| Compound | Case | Functional | Remark | Result |
|---|---|---|---|---|
| zircon-type ZrSiO₄ | vacancy–vacancy defect pair (v_O–v_Si) | HSE06 hybrid DFT | v_O–v_Si(+2) can rearrange into a lower defect; the host may rearrange around v_O–v_Si(+2); v_O–v_Si can rearrange into a lower defect; v_Si(0) can rearrange into a lower defect; the host may rearrange around v_Si(0); v_Si can rearrange into a lower defect | binding energy of the complex for Fermi level at the valence band maximum (> 0 is attractive) 3.14 eV |
| diamond cubic silicon | Bi–N defect pair (Bi_Si–N_Si) | r2SCAN meta-GGA | - | binding energy of the complex for Bi_Si (q = +1) + N_Si (q = -1) -> (Bi_Si-N_Si) (q = 0) (> 0 is attractive) 1.74 eV |
| cubic gallium antimonide | Ga–Si defect pair (Ga_Sb–Si_Sb) | HSE06 hybrid DFT | - | binding energy of the complex for Fermi level in the middle of the gap (> 0 is attractive) -0.41 eV; binding energy of the complex for Fermi level at the conduction band minimum (> 0 is attractive) -0.45 eV |
| monoclinic hafnia | Ca–In defect pair (Ca_Hf–In_Hf) | PBE0 | the host may rearrange around Ca_Hf–In_Hf(0); the host may rearrange around Ca_Hf(0) | binding energy of the complex for Ca_Hf (q = 0) + In_Hf (q = 0) -> (Ca_Hf-In_Hf) (q = 0) (> 0 is attractive) 0.91 eV |